PBE-D4 gives Ti in FER-type silica with 3 Ge a CH$_{3}$CN binding energy of 69.7 kJ mol⁻¹, a mass density (ρ) of 2.00 g/cm^3 and a PLD of 4.1 Å.